Compound & Space group & Functional & Density of states within about 0.2 eV of the Fermi level [states/eV per atom] & Mean Fermi velocity [10⁵ m/s] \\
\hline
ZnSn2 & C2/m & MS-PBEl & 0.470 & 11.58 \\